Calculated properties

| Formula | Symmetry | Functional | Volume [Å³ per atom] |
|---|---|---|---|
| SnSSe | Pc | MACE-MPA-0 (machine-learned potential) | 31.0 |